Relaxed structures from a DFT study of Sb on As's site at the As core of the Lomer edge dislocation in GaAs (F-43m)

They can include metastable forms and reference structures, such as a clean host or a free molecule. Learned potentials proposed many of the starting structures, and made any amorphous part.

The defect in the dipole's cell (As279Ga280Sb, charge +2), relaxed in r2SCAN:
560
Lattice="19.9079 -20.1493 -2.0116 19.9108 20.1493 1.9971 0 0 16.0337" pbc="T T T"
Ga 19.949 -18.002 -0.009
As 22.043 -16.566 -0.012
As 18.075 -16.504 -0.011
Ga 24.436 -12.291 -0.012
Ga 20.449 -12.249 -0.012
Ga 16.554 -12.135 -0.01
Ga 12.637 -11.969 -0.007
As 26.512 -10.893 -0.011
As 22.46 -10.815 -0.012
As 10.619 -10.663 -0.005
As 14.644 -10.669 -0.01
As 18.54 -10.749 -0.01
Ga 8.623 -6.668 0
Ga 12.604 -6.669 -0.009
Ga 16.509 -6.56 -0.01
Ga 20.372 -6.477 -0.01
Ga 24.36 -6.471 -0.011
Ga 28.373 -6.453 -0.011
Ga 32.684 -6.454 -0.011
As 10.617 -5.362 -0.004
As 6.718 -5.222 0
As 14.512 -5.22 -0.007
As 18.363 -5.033 -0.008
As 22.312 -5.023 -0.009
As 26.326 -4.979 -0.01
As 34.728 -4.98 -0.012
Sb 30.528 -4.852 -0.011
Ga 9.391 -1.242 -0.005
Ga 11.826 -1.245 -0.001
Ga 5.544 -0.823 -0.002
Ga 15.68 -0.823 -0.005
Ga 1.533 -0.741 -0.001
Ga 19.7 -0.741 -0.007
Ga 23.738 -0.696 -0.008
Ga 37.319 -0.695 -0.015
Ga 27.827 -0.608 -0.01
Ga 33.232 -0.607 -0.013
As 19.551 -19.4 1.995
Ga 18.296 -15.09 1.994
Ga 22.261 -15.144 1.993
As 20.333 -13.671 1.992
As 24.348 -13.745 1.992
As 16.48 -13.51 1.995
Ga 18.544 -9.358 1.994
Ga 22.463 -9.37 1.993
Ga 26.495 -9.416 2.004
Ga 10.617 -9.322 1.999
Ga 14.639 -9.325 1.994
As 8.607 -8.009 2.004
As 12.631 -8.01 1.996
As 16.589 -7.927 1.995
As 20.48 -7.898 1.994
As 24.468 -7.933 1.993
As 28.496 -7.904 2.009
Ga 10.606 -4.032 2
Ga 6.83 -3.862 2.006
Ga 14.39 -3.861 1.996
Ga 18.17 -3.624 1.996
Ga 22.14 -3.594 1.996
Ga 26.227 -3.521 1.998
Ga 34.829 -3.521 1.996
As 8.783 -2.517 1.997
As 12.439 -2.519 2.006
As 5.108 -2.213 2.002
As 16.118 -2.212 2
As 20.056 -2.143 1.998
As 24.066 -2.113 1.996
As 36.988 -2.113 1.99
As 28.212 -1.993 2.014
As 32.845 -1.993 2.012
Ga 8.184 1.905 1.999
Ga 13.037 1.902 2.004
Ga 4.053 2.097 2.001
Ga 17.176 2.093 2.001
Ga 21.195 2.146 1.999
Ga 25.132 2.213 1.997
Ga 35.926 2.215 1.988
Ga 28.797 2.691 1.996
Ga 32.261 2.692 1.995
As 10.615 3.099 2.001
As 6.241 3.461 1.998
As 14.989 3.454 2.005
As 19.099 3.578 2.003
As 23.071 3.642 2
As 26.774 3.942 1.996
As 34.284 3.943 1.991
As 30.529 4.29 1.993
Ga 8.601 7.711 2
Ga 12.635 7.711 2.001
Ga 16.706 7.854 2.003
Ga 20.695 7.896 2.002
Ga 24.592 8.013 1.998
Ga 28.511 8.18 1.994
As 10.618 9.232 2.001
As 14.633 9.254 2.002
As 18.684 9.329 2.003
As 22.605 9.396 2
As 26.504 9.48 1.998
Ga 24.633 13.587 2
Ga 16.787 13.677 2
Ga 20.773 13.671 2
As 18.833 15.124 1.998
As 22.781 15.114 1.998
Ga 30.53 -3.263 2.093
Ga 19.949 -18.001 3.999
As 22.043 -16.566 3.997
As 18.077 -16.502 3.999
Ga 24.433 -12.295 4
Ga 20.448 -12.249 3.997
Ga 16.554 -12.135 3.999
Ga 12.637 -11.968 4.001
As 26.509 -10.9 4.005
As 22.46 -10.815 3.997
As 10.619 -10.663 4.004
As 14.644 -10.668 3.999
As 18.54 -10.749 3.998
Ga 8.621 -6.668 4.008
Ga 12.605 -6.669 3.999
Ga 16.514 -6.559 3.998
Ga 20.383 -6.476 3.998
Ga 24.387 -6.472 3.997
Ga 28.472 -6.377 3.998
Ga 32.585 -6.377 3.998
As 10.617 -5.362 4.005
As 6.715 -5.222 4.008
As 14.515 -5.221 4.002
As 18.37 -5.033 4
As 22.329 -5.025 3.999
As 26.362 -4.974 4
As 34.694 -4.975 3.999
As 30.528 -4.843 4.023
Ga 9.391 -1.243 4.004
Ga 11.826 -1.245 4.008
Ga 5.544 -0.823 4.006
Ga 15.68 -0.823 4.004
Ga 1.534 -0.741 4.008
Ga 19.698 -0.741 4.002
Ga 23.734 -0.696 4.002
Ga 37.322 -0.695 3.995
Ga 27.804 -0.598 4.011
Ga 33.254 -0.597 4.008
As 7.742 0.522 4.002
As 13.484 0.518 4.01
As 3.671 0.695 4.005
As 17.56 0.692 4.006
As 21.592 0.748 4.003
As 25.618 0.834 4.007
As 35.44 0.835 3.998
As 29.285 1.355 4
As 31.773 1.356 3.999
Ga 10.617 4.629 4.005
Ga 6.406 4.905 4.003
Ga 14.825 4.9 4.008
Ga 18.881 5.001 4.007
Ga 22.85 5.056 4.004
Ga 26.682 5.313 4
Ga 34.377 5.314 3.995
Ga 30.53 5.588 3.998
As 8.583 6.206 4.005
As 12.651 6.205 4.006
As 16.793 6.399 4.009
As 20.812 6.473 4.007
As 24.667 6.638 4.003
As 28.519 6.848 3.999
As 32.539 6.849 3.995
Ga 10.619 10.737 4.003
Ga 14.651 10.733 4.017
Ga 18.682 10.776 4.007
Ga 22.601 10.788 4.005
Ga 26.506 10.824 4.002
As 12.65 12.244 4.021
As 16.678 12.214 4.005
As 20.664 12.247 4.004
As 24.555 12.22 4.003
Ga 22.97 16.524 4.002
Ga 19.006 16.555 4.003
As 21.086 18.005 4.001
As 19.549 -19.4 6.003
Ga 18.298 -15.088 6.002
Ga 22.26 -15.145 6.002
As 20.334 -13.669 6.001
As 24.348 -13.746 6.002
As 16.48 -13.509 6.003
Ga 18.546 -9.357 6.002
Ga 22.467 -9.369 6.001
Ga 26.507 -9.399 6.002
Ga 10.617 -9.322 6.008
Ga 14.64 -9.324 6.002
As 8.606 -8.009 6.012
As 12.631 -8.009 6.004
As 16.591 -7.926 6.003
As 20.484 -7.898 6.003
As 24.473 -7.93 6.002
As 28.516 -7.878 6.001
Ga 10.606 -4.033 6.008
Ga 6.83 -3.862 6.014
Ga 14.391 -3.861 6.004
Ga 18.171 -3.624 6.004
Ga 22.143 -3.595 6.004
Ga 26.231 -3.517 6.004
Ga 34.826 -3.517 6.002
Ga 30.53 -3.36 6.018
As 8.782 -2.518 6.006
As 12.439 -2.519 6.014
As 5.107 -2.213 6.01
As 16.119 -2.212 6.008
As 20.058 -2.144 6.006
As 24.067 -2.113 6.005
As 36.987 -2.113 5.999
As 28.226 -2.014 6.004
As 32.83 -2.014 6.001
Ga 8.185 1.904 6.007
Ga 13.037 1.902 6.012
Ga 4.054 2.096 6.01
Ga 17.175 2.093 6.01
Ga 21.195 2.146 6.008
Ga 25.129 2.217 6.01
Ga 35.929 2.219 6.001
Ga 28.797 2.692 6.003
Ga 32.261 2.693 6.002
As 10.615 3.099 6.01
As 6.241 3.46 6.007
As 14.989 3.454 6.014
As 19.099 3.578 6.012
As 23.069 3.645 6.01
As 26.773 3.943 6.005
As 34.285 3.944 6
As 30.529 4.291 6.003
Ga 8.604 7.711 6.01
Ga 12.633 7.71 6.011
Ga 16.709 7.851 6.015
Ga 20.696 7.896 6.011
Ga 24.592 8.013 6.007
Ga 28.511 8.181 6.003
As 10.618 9.235 6.01
As 14.636 9.247 6.018
As 18.684 9.329 6.012
As 22.605 9.396 6.009
As 26.504 9.481 6.007
Ga 24.628 13.587 6.008
Ga 16.761 13.676 6.008
Ga 20.761 13.671 6.008
As 18.816 15.123 6.007
As 22.773 15.113 6.006
Ga 19.948 -18.002 8.007
As 22.042 -16.568 8.005
As 18.077 -16.503 8.005
Ga 24.438 -12.289 8.005
Ga 20.45 -12.249 8.006
Ga 16.555 -12.135 8.007
Ga 12.637 -11.967 8.01
As 26.516 -10.889 8.006
As 22.462 -10.814 8.005
As 10.619 -10.662 8.012
As 14.645 -10.668 8.007
As 18.541 -10.749 8.007
Ga 8.621 -6.668 8.017
Ga 12.606 -6.669 8.008
Ga 16.514 -6.559 8.007
Ga 20.385 -6.476 8.007
Ga 24.39 -6.47 8.006
Ga 28.474 -6.381 8.006
Ga 32.583 -6.382 8.006
As 10.617 -5.362 8.013
As 6.715 -5.222 8.017
As 14.515 -5.221 8.01
As 18.371 -5.034 8.009
As 22.33 -5.025 8.008
As 26.365 -4.974 8.007
As 34.691 -4.975 8.005
As 30.528 -4.856 8.006
Ga 9.391 -1.243 8.012
Ga 11.826 -1.246 8.016
Ga 5.543 -0.824 8.014
Ga 15.68 -0.824 8.012
Ga 1.532 -0.742 8.015
Ga 19.7 -0.742 8.01
Ga 23.738 -0.695 8.009
Ga 37.319 -0.694 8.002
Ga 27.824 -0.615 8.007
Ga 33.235 -0.614 8.004
As 7.742 0.521 8.01
As 13.485 0.517 8.018
As 3.67 0.694 8.013
As 17.561 0.691 8.014
As 21.594 0.747 8.011
As 25.627 0.827 8.01
As 35.43 0.828 8.001
As 29.285 1.353 8.006
As 31.773 1.354 8.005
Ga 10.617 4.628 8.014
Ga 6.407 4.904 8.012
Ga 14.824 4.9 8.017
Ga 18.881 5 8.016
Ga 22.848 5.059 8.013
Ga 26.682 5.315 8.008
Ga 34.376 5.316 8.003
Ga 30.53 5.591 8.005
As 8.584 6.205 8.014
As 12.65 6.204 8.016
As 16.794 6.397 8.019
As 20.811 6.475 8.016
As 24.667 6.638 8.011
As 28.519 6.85 8.007
As 32.54 6.85 8.003
Ga 10.619 10.743 8.013
Ga 14.64 10.749 8.014
Ga 18.678 10.776 8.015
Ga 22.599 10.789 8.013
Ga 26.505 10.825 8.011
As 16.673 12.217 8.013
As 20.66 12.248 8.012
As 24.554 12.22 8.012
As 12.631 12.27 8.013
Ga 22.968 16.523 8.011
Ga 19.003 16.554 8.011
As 21.084 18.004 8.008
As 19.551 -19.4 10.012
Ga 18.296 -15.091 10.01
Ga 22.26 -15.145 10.008
As 20.332 -13.671 10.009
As 24.348 -13.747 10.005
As 16.48 -13.51 10.011
Ga 18.546 -9.357 10.011
Ga 22.467 -9.369 10.01
Ga 26.507 -9.399 10.01
Ga 10.617 -9.322 10.016
Ga 14.64 -9.324 10.011
As 8.606 -8.009 10.021
As 12.631 -8.009 10.013
As 16.591 -7.926 10.012
As 20.484 -7.898 10.011
As 24.473 -7.93 10.01
As 28.516 -7.878 10.011
Ga 10.606 -4.033 10.017
Ga 6.83 -3.862 10.022
Ga 14.391 -3.861 10.012
Ga 18.171 -3.624 10.012
Ga 22.143 -3.595 10.012
Ga 26.231 -3.517 10.009
Ga 34.826 -3.517 10.007
Ga 30.53 -3.36 9.994
As 8.782 -2.518 10.014
As 12.439 -2.519 10.023
As 5.107 -2.213 10.018
As 16.119 -2.212 10.017
As 20.058 -2.144 10.014
As 24.067 -2.113 10.012
As 36.987 -2.113 10.006
As 28.226 -2.014 10.01
As 32.831 -2.013 10.007
Ga 8.185 1.903 10.015
Ga 13.037 1.901 10.02
Ga 4.053 2.096 10.017
Ga 17.175 2.093 10.017
Ga 21.195 2.145 10.015
Ga 25.129 2.216 10.01
Ga 35.929 2.218 10.001
Ga 28.797 2.692 10.008
Ga 32.261 2.693 10.008
As 10.615 3.098 10.018
As 6.242 3.459 10.015
As 14.988 3.453 10.022
As 19.1 3.576 10.02
As 23.069 3.644 10.016
As 26.773 3.943 10.011
As 34.285 3.944 10.006
As 30.529 4.291 10.008
Ga 8.604 7.714 10.017
Ga 12.632 7.713 10.018
Ga 16.704 7.857 10.02
Ga 20.694 7.897 10.019
Ga 24.591 8.014 10.015
Ga 28.511 8.182 10.012
As 10.618 9.238 10.018
As 14.628 9.258 10.018
As 18.682 9.33 10.02
As 22.604 9.397 10.018
As 26.503 9.481 10.015
Ga 24.627 13.588 10.017
Ga 16.758 13.678 10.017
Ga 20.76 13.671 10.017
As 18.815 15.123 10.015
As 22.772 15.113 10.015
Ga 19.949 -18.002 12.016
As 22.043 -16.566 12.013
As 18.075 -16.504 12.015
Ga 24.433 -12.295 12.009
Ga 20.448 -12.25 12.013
Ga 16.554 -12.136 12.015
Ga 12.637 -11.969 12.018
As 26.509 -10.9 12.006
As 22.46 -10.816 12.012
As 10.619 -10.663 12.02
As 14.644 -10.669 12.015
As 18.539 -10.75 12.015
Ga 8.621 -6.668 12.025
Ga 12.605 -6.669 12.016
Ga 16.514 -6.559 12.015
Ga 20.383 -6.476 12.016
Ga 24.387 -6.472 12.016
Ga 28.472 -6.377 12.014
Ga 32.585 -6.377 12.013
As 10.617 -5.362 12.022
As 6.715 -5.222 12.025
As 14.515 -5.221 12.018
As 18.37 -5.033 12.017
As 22.329 -5.025 12.016
As 26.362 -4.974 12.013
As 34.694 -4.975 12.011
As 30.528 -4.843 11.989
Ga 9.391 -1.243 12.02
Ga 11.826 -1.245 12.024
Ga 5.544 -0.824 12.023
Ga 15.68 -0.823 12.02
Ga 1.534 -0.741 12.023
Ga 19.698 -0.741 12.018
Ga 23.735 -0.696 12.016
Ga 37.322 -0.695 12.01
Ga 27.804 -0.599 12.003
Ga 33.254 -0.598 12
As 7.742 0.522 12.018
As 13.484 0.518 12.027
As 3.671 0.695 12.021
As 17.56 0.692 12.022
As 21.593 0.748 12.02
As 25.618 0.833 12.013
As 35.44 0.835 12.004
As 29.285 1.354 12.011
As 31.773 1.355 12.01
Ga 10.617 4.628 12.021
Ga 6.406 4.904 12.019
Ga 14.824 4.9 12.024
Ga 18.882 5 12.022
Ga 22.85 5.056 12.021
Ga 26.682 5.313 12.016
Ga 34.377 5.314 12.01
Ga 30.53 5.588 12.012
As 8.584 6.205 12.02
As 12.65 6.204 12.022
As 16.794 6.397 12.022
As 20.812 6.473 12.023
As 24.667 6.638 12.019
As 28.519 6.848 12.015
As 32.539 6.848 12.011
Ga 10.619 10.743 12.022
Ga 14.64 10.749 12.022
Ga 18.678 10.777 12.023
Ga 22.599 10.789 12.022
Ga 26.505 10.825 12.02
As 16.673 12.217 12.022
As 20.661 12.248 12.021
As 24.554 12.22 12.02
As 12.631 12.27 12.023
Ga 22.968 16.524 12.019
Ga 19.003 16.554 12.019
As 21.084 18.004 12.017
Ga 30.53 -3.263 13.919
As 19.549 -19.4 14.02
Ga 18.296 -15.091 14.019
Ga 22.261 -15.144 14.018
As 20.332 -13.671 14.017
As 24.348 -13.745 14.016
As 16.48 -13.511 14.02
Ga 18.543 -9.358 14.018
Ga 22.463 -9.371 14.017
Ga 26.495 -9.416 14.007
Ga 10.617 -9.322 14.024
Ga 14.639 -9.325 14.019
As 8.607 -8.009 14.029
As 12.63 -8.01 14.021
As 16.589 -7.927 14.02
As 20.48 -7.898 14.019
As 24.468 -7.933 14.019
As 28.496 -7.904 14.003
Ga 10.606 -4.032 14.025
Ga 6.83 -3.862 14.03
Ga 14.39 -3.861 14.021
Ga 18.17 -3.624 14.021
Ga 22.14 -3.594 14.02
Ga 26.228 -3.521 14.016
Ga 34.829 -3.521 14.014
As 8.783 -2.518 14.022
As 12.439 -2.519 14.031
As 5.108 -2.213 14.027
As 16.118 -2.212 14.025
As 20.056 -2.143 14.022
As 24.066 -2.113 14.021
As 36.988 -2.113 14.015
As 28.212 -1.994 14
As 32.845 -1.993 13.997
Ga 8.184 1.904 14.024
Ga 13.037 1.902 14.029
Ga 4.053 2.096 14.026
Ga 17.176 2.093 14.026
Ga 21.195 2.146 14.024
Ga 25.132 2.213 14.023
Ga 35.926 2.215 14.014
Ga 28.797 2.691 14.015
Ga 32.261 2.692 14.015
As 10.615 3.099 14.026
As 6.241 3.46 14.023
As 14.989 3.453 14.03
As 19.099 3.578 14.028
As 23.071 3.642 14.025
As 26.773 3.942 14.02
As 34.284 3.943 14.015
As 30.529 4.29 14.017
Ga 8.604 7.711 14.024
Ga 12.633 7.71 14.025
Ga 16.709 7.851 14.024
Ga 20.696 7.896 14.027
Ga 24.592 8.013 14.024
Ga 28.511 8.18 14.019
As 10.618 9.235 14.025
As 14.636 9.247 14.019
As 18.684 9.328 14.027
As 22.606 9.396 14.025
As 26.504 9.48 14.023
Ga 24.628 13.588 14.025
Ga 16.761 13.676 14.026
Ga 20.761 13.671 14.025
As 18.816 15.123 14.024
As 22.773 15.113 14.023
As 7.742 0.522 16.027
As 13.485 0.518 16.035
As 3.67 0.695 16.03
As 17.561 0.692 16.031
As 21.594 0.748 16.028
As 25.627 0.826 16.027
As 35.43 0.828 16.018
As 29.286 1.358 16.022
As 31.772 1.358 16.022
Ga 10.617 4.629 16.03
Ga 6.406 4.905 16.028
Ga 14.825 4.9 16.033
Ga 18.881 5.001 16.031
Ga 22.85 5.056 16.029
Ga 26.683 5.313 16.025
Ga 34.376 5.314 16.019
Ga 30.53 5.587 16.022
As 8.583 6.206 16.029
As 12.651 6.205 16.031
As 16.793 6.399 16.033
As 20.812 6.473 16.032
As 24.667 6.637 16.028
As 28.52 6.848 16.024
As 32.539 6.848 16.02
Ga 10.619 10.737 16.032
Ga 14.651 10.733 16.019
Ga 18.682 10.775 16.031
Ga 22.601 10.788 16.03
Ga 26.506 10.824 16.028
As 12.65 12.244 16.014
As 16.678 12.214 16.03
As 20.664 12.247 16.029
As 24.555 12.22 16.029
Ga 22.97 16.524 16.027
Ga 19.006 16.555 16.027
As 21.086 18.005 16.025
